Computed values

Formula	Space group	System	Functional	Result	observed
tetragonal scheelite BiVO4	I41/a	on the r2SCAN structure	r2SCAN with independent particles and HSE06's gap, at 589 nm	index of refraction (n) 2.61; optical anisotropy Δn 0.210	BiVO4 (phase not stated): refractive index = 2.45 (single crystal, at 670 nm, mean refractive index)
WTe2	Pmn21	-	r2SCAN0	total magnetic moment per atom 0.0 μB/atom	-
Nb5Ge3	I4/mcm	-	BLYP	a-axis lattice constant 10.350 angstrom; c lattice constant 5.255 angstrom	a = 10.146, c = 5.136 Å (W5Si3 type)
cubic zirconium mononitride	-	-	r²SCAN	enthalpy of formation -1.9 eV per atom	formation enthalpy = -365.5 kJ/mol, or -1.894 eV/atom (298 K)